Crystal & Symmetry & Functional & Cell volume per atom [Å^3/atom] \\
\hline
YScSn2 & Amm2 & PBEsol & 24.9 \\